Calculations on baddeleyite-type TaNO (-1% biaxial strain in the (001) plane) with vdW-DF2 yield an E_strain of 3.550 meV per atom and a direction-averaged in-plane stress σ_ip (positive for tension) of -4.943 GPa. Calculations on HgGa4Sb4Te (R3m, no. 160) (+1% uniaxial strain along [11-20]) with DFT-PBEsol yield an E_strain of 0.601 meV per atom and a tension-positive uniaxial stress of 0.660 GPa. Calculations on Li3Cl2At (Imm2, no. 44) (+1.2% biaxial strain in the (001) plane) with DFT (r2SCAN) yield an E_strain of 0.323 meV per atom and a direction-averaged in-plane stress σ_ip (positive for tension) of 0.175 GPa. With vdW-DF3-opt1, we obtain for Mg2Hg2Se3Te (P3m1, no. 156) (+2% biaxial strain in the (0001) plane) an E_strain of 5.222 meV per atom and a direction-averaged in-plane stress σ_ip (positive for tension) of 1.422 GPa. With PET-MAD-S 1.6 (machine-learned potential), we obtain for Sc3AlN4 (C2/m, no. 12) (+1.5% biaxial strain in the (001) plane, other dimensions held) an E_strain of 7.498 meV per atom and a direction-averaged in-plane stress σ_ip (positive for tension) of 7.289 GPa. Calculations on Ba2Er2O5 (C2/m, no. 12) (+1.5% biaxial strain in the (010) plane) with rigid-ion Morse (force field) yield an E_strain of 3.427 meV per atom and a direction-averaged in-plane stress σ_ip (positive for tension) of 2.085 GPa. Calculations on wurtzite indium phosphide (P63mc, no. 186) (+1% uniaxial strain along [1-100]) with DFT-PBEsol yield an E_strain of 0.634 meV per atom and a tension-positive uniaxial stress of 0.879 GPa. With DFT (r2SCAN), we obtain for Cs2SrCdCl6 (Fm-3m) (+0.8% biaxial strain in the (110) plane) an E_strain of 0.587 meV per atom and a direction-averaged in-plane stress σ_ip (positive for tension) of 0.356 GPa. Calculations on MoSiGe (P3212, no. 153) (+1.5% biaxial strain in the (0001) plane) with DFT-PBEsol yield an E_strain of 7.052 meV per atom and a direction-averaged in-plane stress σ_ip (positive for tension) of 5.208 GPa. Calculations on Si5C3Ge2 (I-4m2, no. 119) (+0.8% biaxial strain in the (001) plane) with r2SCAN-L (remark: doubtful) yield an E_strain of 0.785 meV per atom. Calculations on MnPd2Pb (Fm-3m, no. 225) (+2.4% biaxial strain in the (001) plane) with hybrid DFT (HSE06) (remark: doubtful) yield an E_strain of 4.816 meV per atom. Calculations on Mg2Cd2HgTe5 (R3m, no. 160) (-3.6% biaxial strain in the (0001) plane) with DFT-PBEsol yield an E_strain of 19.61 meV per atom and a direction-averaged in-plane stress σ_ip (positive for tension) of -2.620 GPa. With DFT (LDA), we obtain for rock-salt CaO (Fm-3m) (+3% uniaxial strain along [110]) an E_strain of 7.166 meV per atom and a tension-positive uniaxial stress of 5.952 GPa. With SevenNet-l3i5 (machine-learned potential), we obtain for HfMoSi2C4 (P3m1, no. 156) (+1% biaxial strain in the (0001) plane) an E_strain of 3.020 meV per atom and a direction-averaged in-plane stress σ_ip (positive for tension) of 3.758 GPa. Calculations on GeSi2 (P3m1, no. 156) (+1.2% uniaxial strain along [0001]) with MS1 yield an E_strain of 1.997 meV per atom and a tension-positive uniaxial stress of 2.538 GPa. With hybrid DFT (HSE06), we obtain for Hg4Zn3Se2Te5 (R3m) (+2.4% biaxial strain in the (11-20) plane, other dimensions held) an E_strain of 11.40 meV per atom and a direction-averaged in-plane stress σ_ip (positive for tension) of 2.318 GPa. Calculations on zinc-blende SiGe (F-43m) (+3.6% uniaxial strain along [001]) with MS2 yield an E_strain of 10.59 meV per atom and a tension-positive uniaxial stress of 4.484 GPa. Calculations on hcp Ru (P63/mmc) (+3% uniaxial strain along [0001]) with MACE-MPA-0 (machine-learned potential) yield an E_strain of 20.78 meV per atom and a tension-positive uniaxial stress of 15.77 GPa. Calculations on RbSrCO3F (P-6m2, no. 187) (+2% biaxial strain in the (10-10) plane) with r2SCAN+D3(BJ)-ATM yield an E_strain of 3.987 meV per atom and a direction-averaged in-plane stress σ_ip (positive for tension) of 1.849 GPa. With DFT-PBEsol, we obtain for BeZn3Te4 (P-43m, no. 215) (+1.5% biaxial strain in the (111) plane) an E_strain of 3.852 meV per atom and a direction-averaged in-plane stress σ_ip (positive for tension) of 1.604 GPa. Calculations on 2H-tungsten diselenide (-3% uniaxial strain along [0001], other dimensions held) with r2SCAN+rVV10 yield an E_strain of 3.618 meV per atom and a tension-positive uniaxial stress of -1.932 GPa. With SCAN+rVV10, we obtain for BeCdO2 (I-42d) (-1% uniaxial strain along [100]) an E_strain of 0.481 meV per atom and a tension-positive uniaxial stress of -1.369 GPa. Calculations on GaInAsSb (P3m1, no. 156) (+1.5% biaxial strain in the (11-20) plane) with PET-MAD-S 1.6 (machine-learned potential) yield an E_strain of 4.006 meV per atom and a direction-averaged in-plane stress σ_ip (positive for tension) of 1.487 GPa. Calculations on SiO2 (C2221) (+1.5% uniaxial strain along [001]) with BKS (force field) yield an E_strain of 0.835 meV per atom and a tension-positive uniaxial stress of 1.151 GPa.